First-principles data

| crystal | case | method | bond length C-O [Å] | shortest bond length C-C [Å] | longest bond length C-C [Å] | height above the adsorbate-free surface's top heavy atom [Å] |
|---|---|---|---|---|---|---|
| hydroxylated monoclinic HfO2 (-111) facet with 2.3 terminal OH and 2.3 μ-OH groups per nm² | C atom (bonded to O and 3 C) of intact adsorbed tBuOH, at a coverage of 0.76/nm² | r²SCAN+rVV10 | 1.46 | 1.51 | 1.53 | 1.7 |